Simulation summary

Within RPBE on r²SCAN geometries, substitutional sodium on an palladium site in a-Pd80Si20 (mean over sites) (remark: not checked against measurements; a learned potential made the glass; only 1 site gave a value; sites were chosen for an easy hop of the host's atom) is found to have an energy gained on bringing a Pd vacancy from far away to a neighbouring site of 0.56 eV.
substitutional hafnium on an palladium site in a-Pd80Si20 (mean over sites) was studied in RPBE on r²SCAN geometries (remark: not checked against measurements; a learned potential made the glass; some hops differ from the host atom's; sites were chosen for an easy hop of the host's atom), where its energy gained on bringing a Pd vacancy from far away to a neighbouring site equals -0.04 eV.